Computed values

At the r2SCAN ΔSCF on r2SCAN+rVV10 geometries level, a surface Ga atom (bonded to 3 O, and to Br of the adsorbate; 0.1 Å below the adsorbate-free surface's top heavy atom; Ga-O 1.76 to 1.87 Å, Ga-adsorbate Br 2.57 Å) beside reacted HBr (split into Br (on Ga) and H (on O)) on bare β-Ga₂O₃ (010) surface (surface coverage 0.73 nm⁻²) (remark: its lab check passed, but had no case like this; the surface is metastable, as it has a lower form; other products may be lower) shows a Ga 2p3/2 binding energy shift relative to the substrate peak of 0.15 eV, an initial-state contribution to the substrate-referenced gallium 2p3/2 binding-energy shift of 0.27 eV and a final-state relaxation term in BE(Ga 2p3/2) − BE(substrate Ga 2p3/2) of -0.12 eV.